DFT results

We ran DFT (PBEsol) on hexagonal Mg3Y3PtPd2 (space group No. 189) and found that its cell volume per atom is 21.0 A^3/atom.

When the (11-20) surface of ScCrAs2 (space group R-3m) (3.8 Å film) is calculated with r2SCAN meta-GGA, the N(E) within ~0.2 eV of EF is 0.449 states/eV per atom, the spin polarization near EF is 99.91 % and the maximum local spin moment is 3.348 Bohr magnetons.

When V_Cu^× in tetragonal Zr4PtCu (space group No. 123) (24-atom supercell, referenced to the pure elements) is calculated with r2SCAN meta-GGA, the defect formation energy is 1.19 eV.

We ran HSE06 hybrid DFT on V_O^× in rhombohedral Ba2AuO2Cl (space group No. 166) (42-atom supercell, referenced to the pure elements) (remark: doubtful: it includes the strain energy of another functional's geometry) and found that its defect formation energy is 3.65 eV.

When a neutral Y-on-Sb antisite in YPb2SbO6 (space group C2/m) (40-atom cell, from the pure elements) is calculated with PET-OMat-S (machine-learned potential), the defect formation energy is -1.58 eV.

When the (100) surface of Cd3Hg2SeTe4 (space group Imm2) (9.1 Å film) is calculated with PBEsol+D3(BJ), the calculated energy band gap is 1.14 eV.

We ran HSE06 hybrid DFT on Zr_Sr (4-fold site) in tetragonal Sr3Mg2 (space group No. 127) (1/18 substitution) and found that its N(E) within ~0.4 eV of EF is 0.888 states/eV per atom.

When hexagonal Mn6BSiGe (space group No. 174) is calculated with DFT (PBEsol), the magnetic moment is 0.79 μ_B/atom.

We ran SG4 on tetragonal Sc2ZnAl2 (space group No. 127) (remark: doubtful: it includes the strain energy of another functional's geometry) and found that its E_f is -0.39 eV atom⁻¹.

When Pu2Pt (space group Pnma) is calculated with DFT (PBEsol) (remark: doubtful), the E_f is -0.65 eV atom⁻¹.

We ran HSE06 hybrid DFT on P_N (site 1 of 3) in triclinic Zr7C2N5 (space group No. 2) (1/10 substitution) and found that its ΔE_sub is 2.70 eV.

We ran EAM (force field) on ZrPd5Ag2 (space group I4/mmm) (remark: without LO-TO splitting) and found that its highest optical phonon frequency at Γ is 215 cm-1.

When the (100) facet of tetragonal Cs2PbF2Cl2 (space group No. 139) (thickness t = 12.2 Å) is calculated with DFT-LDA (remark: doubtful: it includes the strain energy of another functional's geometry), the E_surf is 0.30 J/m2.

When orthorhombic RbBa2BiO5 (space group No. 71) is calculated with DD-r2SCANH, the calculated energy band gap is 4.08 eV.

We ran optB86b-vdW on Ni2B (space group Pnma) (remark: doubtful: it includes the strain energy of another functional's geometry) and found that its E_f is -0.28 eV atom⁻¹. Experiment gives Ni2B (tetragonal, I4/mcm) a formation enthalpy of -63.8 kJ/mol (298 K).

We ran DFT (PBEsol) on ZnWSe4 (space group Pnc2) and found that its N(E) within ~0.4 eV of EF is 0.429 states/eV per atom.